Simulation summary

[r2SCAN+rVV10] a free-standing (100) film of 8 cation layers cut from tetragonal (P42/nmc) ZrO2, indexed on a 3.6 × 3.6 × 5.2 Å cell, with 3 × (O added as a peroxide) on each face per 37 Å² cell (remark: not checked against measurements; it may have no barrier to the lower form; only metastable): effective coordination number in cation layer 7 (counted from the face with the higher vacuum level) = 6.7, effective coordination number in cation layer 8 (counted from the face with the higher vacuum level) = 7.1
[r2SCAN+rVV10] freestanding (011)-oriented monoclinic Hf0.5Zr0.5O2 (P21/c) thin film with a thickness of 8 cation layers, Hf and Zr on alternating planes, each surface covered with 3 HCl per 38 Å² cell (remark: not checked against measurements; some molecules are loosely bound and turn easily; sensitive to the arrangement of H): effective coordination number in cation layer 7 (counted from the face with the higher vacuum level) = 6.6, effective coordination number in cation layer 8 (counted from the face with the higher vacuum level) = 6.6